DFT results

Task: estimate the B2GP-PLYP-D3(BJ)//ωB97X-D3(BJ) result for electron ionization of gaseous Co(SiCl$_3$)(CO)$_4$ with neutral loss of Co(SiCl$_3$)(CO)$_3$ to leave CO⁺ and 2 free electrons (remark: not checked against measurements; the double hybrid and the other functionals disagree).
Answer: thermodynamic threshold (T = 0 K) 16.22 eV